Computed values

Task: estimate the HSE06 on r2SCAN geometries result for an O atom (bonded to 1 In, 1 Ga and 2 Zn; 2.79 Å from the defect) at an O vacancy holding one H (charge +1; as H on metal; the missing O was bonded to 1 In and 2 Ga; nearest metals Ga at 1.9 Å, Ga at 2.1 Å, In at 2.3 Å, Zn at 2.8 Å and Zn at 3.1 Å) in InGaZnO₄ in the amorphous state (remark: such values missed their lab check; a learned potential made the glass; includes a lasting rearrangement of the glass).
Answer: quadrupole coupling C_Q of ¹⁷O -2.15 MHz